Crystal	Space group	Case	Method	Calculated photon energy of the first bright exciton (counted from G0W0's gap) [eV]
brannerite-type MgV2O6	-	gap: G0W0	the Bethe-Salpeter equation (on r2SCAN's bands, from G0W0's gap)	3.43
CsAsO2	Ama2, #40	gap: G0W0	the Bethe-Salpeter equation (on r2SCAN's bands, from G0W0's gap)	4.45
fergusonite LuNbO4	C2/c, #15	gap: G0W0	the Bethe-Salpeter equation (on r2SCAN's bands, from G0W0's gap)	5.21
KCdGeF7	C2	gap: G0W0	the Bethe-Salpeter equation (on r2SCAN's bands, from G0W0's gap)	6.82
SrCaNF	F-43m, #216	gap: G0W0	the Bethe-Salpeter equation (on r2SCAN's bands, from G0W0's gap)	2.76
Na2PdO3	C2/m, #12	-	the Bethe-Salpeter equation (on r2SCAN's bands, from G0W0's gap)	2.15
SnB4O7	Pmn2_1, #31	gap: G0W0	the Bethe-Salpeter equation (on r2SCAN's bands, from G0W0's gap)	6.15
SrCaNCl	R3m, #160	gap: G0W0	the Bethe-Salpeter equation (on r2SCAN's bands, from G0W0's gap)	3.24
Sr3Zr2O7	I4/mmm	-	the Bethe-Salpeter equation (on r2SCAN's bands, from G0W0's gap)	5.47
KGe3TaO9	P-6c2, #188	gap: G0W0	the Bethe-Salpeter equation (on r2SCAN's bands, from G0W0's gap)	5.43
spinel ZnGa2O4	Fd-3m, #227	gap: G0W0	the Bethe-Salpeter equation (on r2SCAN's bands, from G0W0's gap)	5.07
Rb2Ga2As2O7	P-3m1, #164	gap: G0W0	the Bethe-Salpeter equation (on r2SCAN's bands, from G0W0's gap)	5.56